Simulation summary

With r²SCAN+rVV10, we obtain for Sb3Se4(201) surface [#12] a surface energy of 0.10 J/m².
With r²SCAN, we obtain for B1 CaTe(100) surface a surface energy of 0.35 J/m².
Calculations on Bi5Pd6Ca3(012) surface [#71] with r²SCAN yield a surface energy of 0.62 J/m².
Calculations on CaSr2P4(101) surface [#43] with r²SCAN yield a surface energy of 0.65 J/m².
With r²SCAN, we obtain for MgAgAs-type SnAuSc(110) surface a surface energy of 1.44 J/m².
With r²SCAN, we obtain for PtLi2(10-10) surface [#191] a surface energy of 0.79 J/m².
With r²SCAN, we obtain for the (210) surface of Nb3B2 [P4/mbm] a surface energy of 3.33 J/m².
With r²SCAN+rVV10, we obtain for the (201) surface of HfO2 [P42/nmc] a surface energy of 1.65 J/m².
Calculations on InZnPSe(01-15) surface [#160] with r²SCAN+rVV10 (remark: may be polar) yield a surface energy of 0.92 J/m².
Calculations on NiAg6F12(11-20) surface [#148] with r²SCAN yield a surface energy of 0.35 J/m².
With r²SCAN, we obtain for In8As7P(331) surface [#216] a surface energy of 0.74 J/m².
Calculations on the (11-23) surface of V8Co [R-3] with r²SCAN yield a surface energy of 2.80 J/m².
With r²SCAN, we obtain for CrTlS2(0001) surface [#160] (remark: may be polar) a surface energy of 0.62 J/m².
Calculations on Y2SrSi3O10(010) surface [#2] with r²SCAN yield a surface energy of 0.79 J/m².
Calculations on defect chalcopyrite Ga2ZnTe4(103) surface with r²SCAN+rVV10 yield a surface energy of 0.53 J/m².
Calculations on FeMnGe2(011) surface [#4] with r²SCAN yield a surface energy of 0.95 J/m².
Calculations on Cu2CaSr2TlO7(112) surface [#123] with r²SCAN yield a surface energy of 1.09 J/m².
Calculations on the (111) surface of LiMnH3 [Pmmn] with r²SCAN yield a surface energy of 0.53 J/m².
With r²SCAN, we obtain for Ge5Si11(110) surface [#1] (remark: may be polar) a surface energy of 1.48 J/m².
With r²SCAN, we obtain for CoSc2Ge2(20-1) surface [#12] a surface energy of 1.12 J/m².
Calculations on ZnNd4S3(001) surface [#139] with r²SCAN yield a surface energy of 0.74 J/m².
With r²SCAN+rVV10, we obtain for Mn3LiS6(0001) surface [#164] a surface energy of 0.19 J/m².
With r²SCAN, we obtain for BeLi2Cl4(111) surface [#62] (remark: perhaps lowered by a distortion) a surface energy of 0.26 J/m².
With r²SCAN, we obtain for infinite-layer CuCaO2(112) surface (remark: may be polar) a surface energy of 1.82 J/m².